Simulation summary

When CsTlI2Br6 (P-1) is calculated with r2SCAN+rVV10, the n(Cs 5p) per atom summed over filled states is 6.0, the occupied Cs 5p band center relative to the valence band maximum is -7.34 eV, the n(Tl 6s) per atom summed over filled states is 1.2, the occupied Tl 6s band center relative to the valence band maximum is -6.24 eV, the n(Tl 6p) per atom summed over filled states is 1.4 and the n(I 5p) per atom summed over filled states is 4.9.